HSE06 run on ordered Mg0.125Zn0.875Se [F-43m, no. 216], rhodium substituting for magnesium, ordered phase of the alloy finished: nearest-neighbour Rh–Se distance, charge state +1 = 2.39 Å, magnitude of the Rh displacement from its lattice site for defect charge +1 = 0.05 Å, nearest-neighbour Rh–Se distance, charge state 0 = 2.48 Å, magnitude of the Rh displacement from its lattice site for defect charge 0 = 0.01 Å, nearest-neighbour Rh–Se distance, charge state -1 = 2.50 Å, magnitude of the Rh displacement from its lattice site for defect charge -1 = 0.22 Å